{"compound": "a-SiO2 slab with 4.1 surface OH per nm²", "system": "triisobutylaluminium adsorbed on a full inhibitor layer of (dimethylamino)trimethylsilane (bound by SiMe3(NMe2) + H* → SiC3H9* + C2H7N; 2.8 per nm²), surface cell area 1.45 nm², p = 10 Pa", "method": "transition-state theory on ωB97M-V//r2SCAN+rVV10", "remark": "not checked against measurements; one patch of a glass that a learned potential made; the slab has a lower form; with estimated vibrations", "base-10 logarithm of the equilibrium fractional coverage of the intact adsorbate at 250 °C, without reactions": -8.4}